Computed values

r²SCAN gives Pb9Te2Se (C2/m) a volume of 33 Å³/atom.